With rev-vdW-DF2, we obtain for the band of the O-H stretch of weakly hydrogen-bonded OH bonded to Hf and Si (one mode per cell) at the reacting site before the step O-H* + (O)2HfCl2* → (O)3HfCl* + HCl (earlier: HfCl4 binds at O-H and loses Cl as HCl, then the grafted group loses Cl as HCl to another O-H) on a-SiO2 surface at a coverage of 4.1 OH/nm² (1.5 nm² surface cell) (remark: not checked against measurements; one small patch, and a learned potential made the glass) an infrared intensity (per cell, field normal to the surface) of 62 km/mol.

Calculations on the band of the Si-H stretch of SiH bonded to Ge and two Si (one mode per cell) at the reacting site after the step PH3(g) → PH2* + H* (at two bonded surface atoms (bare Ge and bare Ge)) on otherwise hydrogen-terminated Si(110) surface (1.3 nm² surface cell) with rev-vdW-DF2 (remark: not checked against measurements; the product may have lower forms) yield an infrared intensity (per cell, field normal to the surface) of 6.3 km/mol.

Calculations on the band of the Si-N stretch of NH2 bonded to Si (the higher in wavenumber of 2 such; 2 modes per cell) at the reacting site after the step N-H* + Hf(NEtMe)4 → N-Hf(NEtMe)3* + HNEtMe on (0001) face of beta-Si3N4 carrying 6.0 NH2 sites and 6.0 NH sites per nm² (1.5 nm² surface cell) with GGA-PBEsol (remark: not checked against measurements; the product may have lower forms) yield an infrared intensity (per cell, field normal to the surface) of 16 km/mol.

With GGA-PBEsol, we obtain for the band of the bend of OH bonded to Ga (the higher in wavenumber of 2 such; one mode per cell) at the reacting site before the step O-H* + TiCl4 → O-TiCl3* + HCl on amorphous InGaZnO4 with 6.9 OH per nm² (1.2 nm² cell) (remark: not checked against measurements; one small patch, and a learned potential made the glass; rough, from few k-points) an infrared intensity (per cell, summed over both in-plane directions) of 97 km/mol.

With r2SCAN+rVV10, we obtain for the band of the scissor of CH2 bonded to C and Zn (one mode per cell) at the reacting site after the step ZnEt2 → ZnEt* + Et* on Ru(0001), with a quarter layer of O in hcp hollows (2×2) (1.0 nm² cell) (remark: not checked against measurements; the product may have lower forms) an infrared intensity (per cell, field normal to the surface) of 0.6 km/mol.